Q: What does DFT-HSE06 give for Ti4Mo2Si5 [C2/c, no. 15]?
A: The density of states within about 0.4 eV of the Fermi level is 0.305 states/eV per atom.

Task: estimate the HSE12s result for MgZnGaAl2 [I4mm, no. 107].
Answer: density of states within about 0.4 eV of the Fermi level 0.206 states/eV per atom

Task: estimate the rev-vdW-DF2 result for Mg4YPt2 [P42/mnm].
Answer: density of states within about 0.4 eV of the Fermi level 0.502 states/eV per atom

Task: estimate the DFT-HSE06 result for Y(Ti) in Ti3Se4 [P6_3/m, no. 176] (sublattice concentration 1/12).
Answer: density of states within about 0.4 eV of the Fermi level 0.399 states/eV per atom

Task: estimate the AM05 result for Ti2CuAl [Pmmm].
Answer: density of states within about 0.4 eV of the Fermi level 0.926 states/eV per atom

Task: estimate the DFT-HSE06 result for HfTaNi6 [P-6m2, no. 187].
Answer: density of states within about 0.4 eV of the Fermi level 0.284 states/eV per atom

Task: estimate the rMS-RPBEl result for a neutral Ne interstitial in Ag2GaAl6 [C2/m] (27-atom cell).
Answer: density of states within about 0.4 eV of the Fermi level 0.331 states/eV per atom

Q: What does DFT-PBEsol give for Fe2TeO6 [P42/mnm]?
A: The density of states within about 0.4 eV of the Fermi level is 0.514 states/eV per atom, the spin polarisation near the Fermi level is -50.98 % and the largest spin moment on one atom is 1.163 μB.
Measurements on it find an ordered moment of 4.2 μB (tetragonal, for Fe, neutron diffraction).